DFT results

[RPBE on rescaled rev-vdW-DF2 geometries] one Pt-for-Si substitution 2.5 Å deep in tetragonal WSi2(112) with Si termination (remark: the same calculation in rev-vdW-DF2 missed its lab check on pure metals; metastable, as a structure with a displaced host atom lies over 1 eV lower): substitution energy E_sub (Pt on the Si site, elemental solid reference states) = 1.41 eV, segregation energy relative to the equivalent site 4.4 Å below the surface (negative if this site is favored) = -0.44 eV
[r2SCAN] m-HfO2, Ag interstitial (Ag_i), N↑ − N↓ equivalent to 0 μB at q = +1 and 1 μB at q = 0 (remark: one charge is never the lowest (negative U); such values missed their lab check): E(q = +1, R_eq of q = 0) − E(q = +1, R_eq of q = +1) = 0.99 eV, S (q = +1, from the q = 0 geometry) = 27, accepting-mode phonon energy ħΩ for charge state +1, along the +1/0 configuration coordinate = 30 meV, accepting-mode phonon energy ħΩ for charge state 0, along the +1/0 configuration coordinate = 27 meV
[optB88-vdW//r2SCAN+rVV10] clean (111) surface of copper, reaction C2H5S* + H2 → EtSH + H* at a full inhibitor layer of ethanethiol (bound by EtSH → C2H5S* + ½ H2; 6.1 per nm²), in-plane cell area 1.48 nm² (remark: r2SCAN+rVV10 missed its lab check on layers' densities and losses; a higher saddle may lie on the way): activation barrier from the adsorbed state = 1.09 eV, saddle-point energy relative to the isolated reactants = 1.04 eV
[optB88-vdW//rev-vdW-DF2] CH3Br(ads) on Al3Ti(110) with Al termination (remark: the same calculation in rev-vdW-DF2 missed its lab check on binding energies): free energy of adsorption with harmonic vibrational contributions at 200 °C and 10 Pa = 0.65 eV, free energy of adsorption with harmonic vibrational contributions at 300 °C and 10 Pa = 0.86 eV, free energy of adsorption with harmonic vibrational contributions at 400 °C and 10 Pa = 1.06 eV